Computed values

AuSn (space group R-3m, #166) was studied in DFT-HSE06 (remark: doubtful: it includes the strain energy of another functional's geometry), where its energy relative to the P63/mmc phase equals 82.57 meV/atom.